Simulation summary

Within N12, a (110) slab of Sr3MgIn2 in P4/mmm, tetragonal (11.5 Å film) (remark: doubtful) is found to have a density of states N(E) averaged over approximately EF ± 0.2 eV of 0.807 states/eV per atom.

A (001) slab of Nb2VAu2 in I4/mmm, tetragonal (7.6 Å film) was studied in mBEEF, where its workfunction equals 4.94 eV.

Neutral antisite boron on the nitrogen sublattice (B_N) in NaSr4B3N6 in Im-3m, cubic (28-atom cell, from the pure elements) was studied in r2SCAN, where its E_form equals 5.36 eV.

RbCdSbBr6 in P312, trigonal was studied in PBEsol, where its bulk elastic modulus equals 12 GPa.

Neutral antisite aluminum on the copper sublattice (Al_Cu) (next to 4 Al, 1 Cu and 3 Ni) in Ni3Cu3Al2 in R3m, rhombohedral (32-atom cell, from the pure elements) was studied in SevenNet-l3i5 (machine-learned potential), where its E_form equals -0.42 eV.

A (010) slab of Sr2Bi2O2Te3 in C2/m, monoclinic (6.4 Å film) was studied in r2SCAN, where its theoretical energy band gap equals 0.00 eV.

Within HISS, neutral antisite cobalt on the aluminum sublattice (Co_Al) in CoAlSi in F-43m, cubic (24-atom cell) is found to have a density of states N(E) averaged over approximately EF ± 0.4 eV of 0.339 states/eV per atom.

Within HSE03, a neutral missing boron atom (V_B) (site 3 of 8) in Fe5Co3B8 in Pm, monoclinic (32-atom cell) is found to have a density of states N(E) averaged over approximately EF ± 0.4 eV of 0.293 states/eV per atom, a near-EF spin polarization of -12.10 %, a total spin magnetic moment of the cell of 27.55 μ_B and a highest spin moment of any atom of 2.704 μ_B.